Simulation summary

Sn₂ScTaO₆ in Fm3̄m, cubic by GGA-PBEsol → electron effective mass 0.24 m₀
KNbCl6 in F-43m, +2.4% biaxial strain in the (001) plane, other dimensions held by HSE → calculated minimum direct band gap 3.100 eV